Calculated properties

DFT (r2SCAN) run on GaN, Sn on the Ga site next to Sc on the Ga site, charge +1, atom: Sn with 4 N at 2.03 to 2.05 Å, part of the defect finished: ground-state Bader charge of Sn = 1.99 e
binary-encounter-Bethe (BEB) theory on G0W0 levels//ωB97X-D3(BJ) run on gaseous FeBr2(CO)2, name: dibromodicarbonyliron (remark: not checked against measurements) finished: electron-impact total ionization cross section (TICS) at 70 eV = 17.3 Å², electron-impact total ionization cross section (TICS) at 100 eV = 17.0 Å², electron-impact total ionization cross section (TICS) at 200 eV = 14.0 Å², electron-impact total ionization cross section (TICS) at 500 eV = 8.53 Å², electron-impact total ionization cross section (TICS) at 1000 eV = 5.28 Å²
r2SCAN+rVV10 run on hydroxylated α-Al2O3(0001), with 15.3 bridging OH per nm², band of the C-H stretch of CH bonded to two C and Ru (the lower in wavenumber of 2 such; 3 modes per cell) at the reacting site after the step Ru(chd)(CO)3 → Ru(chd)(CO)2* + CO (chd = 1,3-cyclohexadiene), 1.4 nm² cell (remark: such values missed their lab check in r2SCAN+rVV10; the product may have lower forms) finished: intensity-weighted ⟨ν̃_harm⟩ = 3112 1/cm, Morse-corrected vibrational frequency = 2982 1/cm, harmonic vibrational frequency upon H-to-D isotopic substitution = 2294 1/cm
PBEsol ΔSCF on r2SCAN+rVV10 geometries run on Si(111)-2×2 with adatoms plus rest atoms, clean, surface Si atom (bonded to H and 3 Si; 1.1 Å below the adsorbate-free surface's top heavy atom) beside reacted HBr (split into Br (on Si) and H (on Si)), coverage 0.65 per nm² (remark: its lab check passed, but had no case like this; the real surface's full reconstruction is left out; other products may be lower) finished: Si 2p3/2 binding energy (referenced to the vacuum level of the adsorbate-free surface, calibrated to one measured line) = 104.37 eV, Si 2p3/2 core-level shift with respect to the substrate line = 0.15 eV
r2SCAN+rVV10 run on (101) face of alpha-cristobalite SiO2 carrying 4.9 hydroxyls per square nanometre as single silanols, Cl atom (in Cl2Zr; bonded to Zr; one of 2 alike) of the adsorbed product of the step O-H* + O-ZrCl3* → (O)2ZrCl2* + HCl (earlier: ZrCl4 binds at O-H and loses Cl as HCl), coverage 0.61 per nm² (remark: the product may have lower forms) finished: length of the Cl–Zr bond = 2.34 Å, height h above the top non-H atom of the adsorbate-free slab = 2.6 Å
detailed balance with unit sticking on optB88-vdW//rev-vdW-DF2 run on Al(Me-amd)(CH3)2 adsorbed on Ru(0001), Me-amd: N,N'-dimethylacetamidinate (remark: the same calculation in rev-vdW-DF2 missed its lab check on binding energies; a bond is so stretched that an adsorbate may be little more than its pieces; some starts fell apart, so it may be short-lived) finished: log10 of the rate constant for desorption in s⁻¹ at 300 °C = -0.1
r2SCAN+rVV10 on rescaled r2SCAN geometries run on ZrB2 (space group P6/mmm, no. 191), Cl bound to the B vacancy, Cl next to 3 B and 6 Zr, including the vacancy's formation, Cl taken from Cl2 gas, removed B referred to the pure element (remark: not checked against measurements) finished: solution energy without ZPE correction = 7.69 eV, solution energy including r2SCAN zero-point energy = 7.71 eV
DFT (PBEsol) run on 4H-SiC (space group P63mc, no. 186), interstitial Zn, 4H polytype, neutral (remark: from a small supercell, whose images affect the defect strongly) finished: nearest-neighbor Zn–C distance = 1.85 Å, radial force constant of the shortest Zn–C pair = 15.8 eV/Å², Zn–C distance to the 2nd nearest C atom = 2.07 Å, Zn–C stretching force constant for the 2nd nearest C atom = 5.4 eV/Å², Zn–C distance (3rd to 4th nearest C atoms) = 2.09 Å, Zn–C stretching force constant for the 3rd to 4th nearest C atoms = 4.3 eV/Å²
harmonic transition-state theory on optB88-vdW//rev-vdW-DF2 run on reaction Al(N(CH3)2)(acac)* → Al(acac)* + N(CH3)2* on Al-terminated NiAl(100), acac: acetylacetonate (remark: the same calculation in rev-vdW-DF2 missed its lab check on barriers) finished: log10(kf/s⁻¹) at 200 °C = 2.8, log10(kf/s⁻¹) at 300 °C = 4.5, log10(kf/s⁻¹) at 400 °C = 5.7, log10 of the reverse rate constant in s⁻¹ at 300 °C, per site at unit coverages = 8.2
HSE06-D3(BJ)//r2SCAN+rVV10 run on H-covered AlN(000-1), reaction GaCl3(g) + H* → GaCl2* + HCl(g) (exchange with a surface group; the molecule's Cl atom bonds to the surface group's H atom, and the rest of the molecule stays on the surface) at a surface N atom, H on three top atoms in four, 1.00 nm² cell (remark: its k-points omit Γ, so the gap may be too wide) finished: calculated band gap of the thin slab before the reaction step (surface states included) = 4.05 eV, highest occupied level of the slab relative to the vacuum level before the reaction = -4.80 eV, vacuum-referenced LUMO level of the slab prior to the reaction = -0.75 eV, calculated band gap of the thin slab after the reaction step (surface states included, any gas-phase product removed) = 4.59 eV, energy of the slab's highest occupied state with respect to vacuum after reaction and desorption of any gaseous byproduct = -6.28 eV, slab LUMO energy relative to vacuum after the reaction step (any gaseous product removed) = -1.69 eV
optB88-vdW//rev-vdW-DF2 run on reaction dmap* → CH3N(CH3)CH2C(CH3)O* + H* on Al/Cu-terminated η2-CuAl(001) (axes b < c < a), dmap: 1-dimethylamino-2-propoxide (remark: the same calculation in rev-vdW-DF2 missed its lab check) finished: Ea from the adsorbed reactant = 1.62 eV
rev-vdW-DF2 run on CCF2 on the (100) surface of iridium finished: shortest C–Ir bond length between adsorbate and surface = 2.15 Å, intramolecular C–C bond length of the adsorbed species = 1.44 Å, C–F bond length in the adsorbate = 1.35 Å
RPBE//r2SCAN+rVV10 run on otherwise clean GaAs(001)-β2(2×4), reaction C(CH3)3* → H* + CH2C(CH3)2(g) (β-hydride elimination; the group's β H atom goes to the Ga atom that bore the alkyl) at a threefold atom at the trench's edge and the dimer atom that it bears (Ga-C(CH3)3 and bare As), 2.55 nm² cell (remark: not checked against measurements) finished: reaction energy to the separated products = 0.42 eV, reaction energy to the adsorbed products, before desorption = 0.69 eV, desorption energy of the gaseous product = -0.27 eV
r2SCAN with HSE06 band edges run on Ga3AlP4 (space group P-43m, no. 215), vanadium on the Al site, an ordered alloy (remark: less sure for a partly filled d or f shell; this method missed its lab check) finished: charge-state transition level (+1/0) referenced to the VBM = 0.14 eV, charge-state transition level (+1/0) under the CBM = 2.15 eV, charge-state transition level (0/-1) referenced to the VBM = 1.83 eV, charge-state transition level (0/-1) under the CBM = 0.45 eV
PBEsol on HSE06 geometries run on diamond (C), C self-interstitial next to a substitutional S atom, charge +1, spin 1/2, about C1 symmetry, nucleus: C with 4 C at 1.50 to 1.56 Å, 2.19 Å from the atom with the most spin finished: carbon-13 contact hyperfine coupling = 43.1 MHz, b(¹³C) (where A∥ = a + 2b) = 3.69 MHz, N↑ − N↓ in the atom's Voronoi cell = 0.034 electrons
r2SCAN + transition-state theory with a kT/h prefactor run on O-vacancy defect near the interface of an amorphous HfO2 film on amorphous SiO2 (model #2), 1.0 Å into the amorphous HfO2 from interface 1, total charge 0, reaction: the O vacancy + H2 → 2 H on its cations (remark: one path at one site in one model; the H2 is bound to the site; not checked against measurements) finished: base-10 logarithm of the reverse rate constant (s⁻¹) including zero-point energy at 125 °C = -3.8, base-10 logarithm of the reverse rate constant (s⁻¹) including zero-point energy at 400 °C = 3.3